First-principles data

LAK on r2SCAN geometries gives an O atom (bonded to 3 In and 1 Zn; 3.09 Å from the defect) at an O vacancy holding one H (charge +1; as H on metal; the missing O was bonded to 3 In and 1 Zn; nearest metals In at 2.1 Å, In at 2.2 Å, Zn at 2.6 Å, In at 2.7 Å and Zn at 2.9 Å) in amorphous In-Ga-Zn oxide (In:Ga:Zn = 3:1:1) (remark: such values missed their lab check; a learned potential made the glass) a ¹⁷O quadrupole coupling C_Q (eQV_zz/h) of 1.44 MHz. HSE06 on r2SCAN geometries predicts that an O atom (bonded to 2 Ga and 1 Zn; 2.74 Å from the defect) at interstitial H (charge -1; as H on metal; nearest metals Zn at 1.6 Å, Zn at 1.7 Å, Ga at 2.8 Å, Ga at 3.3 Å and Zn at 3.4 Å) in a-Ga-Zn-O (cation ratio Ga:Zn = 1:1) (remark: such values missed their lab check; a learned potential made the glass; usually not the lowest form at this charge; includes a lasting rearrangement of the glass) has a ¹⁷O quadrupole coupling C_Q (eQV_zz/h) of 3.81 MHz. r2SCAN predicts that an O atom (bonded to 2 In and 1 Zn; 2.80 Å from the defect) at an O vacancy holding one H (charge -1; as H on metal; the missing O was bonded to 1 In, 2 Ga and 1 Zn; nearest metals Ga at 1.5 Å, Zn at 1.7 Å, In at 2.4 Å, Ga at 2.5 Å and Ga at 2.9 Å) in amorphous InGaZnO$_{4}$ (a-InGaZnO$_{4}$) (remark: such values missed their lab check; a learned potential made the glass; it may ionize in a larger cell; metals trap two of the electrons, and in HSE06 such forms are almost never as stable as charge +1) has a ¹⁷O quadrupole coupling C_Q (eQV_zz/h) of 4.75 MHz and a quadrupole asymmetry parameter η of 0.54. HSE06 on r2SCAN geometries gives an O atom (bonded to 1 In, 1 Ga and 1 Zn at 1.83 to 2.09 Å) in amorphous In-Ga-Zn oxide (In:Ga:Zn = 4:1:1) (defect-free, quenched sample 7) (remark: such values missed their lab check; a learned potential made the glass) a ¹⁷O quadrupole coupling C_Q (eQV_zz/h) of 4.80 MHz. LAK on r2SCAN geometries predicts that an O atom (bonded to 2 In and 2 Ga; 3.66 Å from the defect) at interstitial H (charge +1; as a hydroxyl; nearest metals Ga at 2.5 Å, In at 2.6 Å, In at 2.9 Å, In at 3.0 Å and In at 3.1 Å) in a-In-Ga-O (cation ratio In:Ga = 3:1) (remark: such values missed their lab check; a learned potential made the glass) has a ¹⁷O quadrupole coupling C_Q (eQV_zz/h) of 1.89 MHz. LAK on r2SCAN geometries predicts that an O atom (bonded to 4 In; 2.75 Å from the defect) at interstitial H (charge +1; as a hydroxyl; nearest metals In at 2.5 Å, In at 2.6 Å, In at 2.7 Å, In at 2.8 Å and Zn at 2.9 Å) in amorphous In-Zn oxide (In:Zn = 5:1) (remark: such values missed their lab check; a learned potential made the glass) has a ¹⁷O quadrupole coupling C_Q (eQV_zz/h) of 2.52 MHz. r2SCAN predicts that an O atom (bonded to 3 Ga at 1.82 to 1.95 Å) (the lower in coupling of 2 such) in amorphous Ga2O3 (defect-free, quenched sample 8) (remark: such values missed their lab check; a learned potential made the glass) has a ¹⁷O quadrupole coupling C_Q (eQV_zz/h) of 4.74 MHz and a quadrupole asymmetry parameter η of 0.23. HSE06 on r2SCAN geometries gives an O atom (bonded to 2 In and 2 Zn; 3.70 Å from the defect) at an O vacancy (charge +2; the missing O was bonded to 2 In and 2 Zn; nearest metals Zn at 2.3 Å, In at 2.3 Å, In at 2.3 Å, Zn at 2.8 Å and Zn at 3.2 Å) in amorphous indium gallium zinc oxide with an atomic ratio of In:Ga:Zn = 1:1:2 (remark: such values missed their lab check; a learned potential made the glass) a ¹⁷O quadrupole coupling C_Q (eQV_zz/h) of 2.93 MHz. r2SCAN predicts that an O atom (bonded to 1 In and 3 Zn; 2.72 Å from the defect) at an O vacancy holding two H (charge 0; as two H on metals; the missing O was bonded to 1 In and 3 Zn; nearest metals Zn at 1.9 Å, Zn at 2.0 Å, In at 2.1 Å, Zn at 2.7 Å and Zn at 2.9 Å) in a-In-Zn-O (cation ratio In:Zn = 1:2) (remark: such values missed their lab check; a learned potential made the glass) has a ¹⁷O quadrupole coupling C_Q (eQV_zz/h) of -3.16 MHz and a quadrupole asymmetry parameter η of 0.59. LAK on r2SCAN geometries predicts that an O atom (bonded to 1 In and 2 Ga; 3.46 Å from the defect) at an O vacancy (charge 0; the missing O was bonded to 1 In and 2 Ga; nearest metals Ga at 1.3 Å, In at 1.9 Å, Ga at 2.0 Å, Zn at 3.3 Å and Ga at 3.4 Å) in amorphous indium gallium zinc oxide with an atomic ratio of In:Ga:Zn = 1:4:1 (remark: such values missed their lab check; a learned potential made the glass) has a ¹⁷O quadrupole coupling C_Q (eQV_zz/h) of 5.02 MHz. HSE06 on r2SCAN geometries predicts that an O atom (bonded to 3 In and 1 Ga; 2.80 Å from the defect) at an O vacancy with two H 2.1 and 4.1 Å away (charge +2; as one H on metal and a hydroxyl; the missing O was bonded to 1 In and 2 Ga; the metals nearest to the vacant site are Ga at 2.4 Å, In at 2.5 Å, Ga at 2.6 Å, In at 3.2 Å and In at 3.3 Å) in amorphous indium gallium zinc oxide with an atomic ratio of In:Ga:Zn = 3:2:1 (remark: such values missed their lab check; a learned potential made the glass; the sign means little, as η is near 1) has a ¹⁷O quadrupole coupling C_Q (eQV_zz/h) of -1.48 MHz. r2SCAN predicts that an O atom (bonded to 2 In and 1 Zn at 1.90 to 2.14 Å) in amorphous indium gallium zinc oxide with an atomic ratio of In:Ga:Zn = 10:1:1 (defect-free, quenched sample 5) (remark: such values missed their lab check; a learned potential made the glass) has a ¹⁷O quadrupole coupling C_Q (eQV_zz/h) of -5.97 MHz and a quadrupole asymmetry parameter η of 0.60.